Formula; System; Method; Remark; Activation energy from the adsorbed state [eV]; Transition state energy E_TS referenced to the free reactants [eV]; Back-reaction barrier [eV]
amorphous SiO₂ surface with 1.4 free OH/nm²; etch step (*O)3Si(OH) + HF(g) → (*O)2SiF(OH) + *OH (HF breaking the Si-O back bond, with a neighbouring group of the surface as the proton's relay), at the Si atom initially coordinated to four O atoms at 1.62, 1.64, 1.64 and 1.66 Å, breaking the 1.64 Å bond, 1.45 nm² supercell; r2SCAN+rVV10; "this method missed its lab check on barriers; one patch of a glass that a learned potential made; one site of one small amorphous model; other bonds change too; the surface is metastable, as it has a lower form"; 1.53; 0.88; 2.01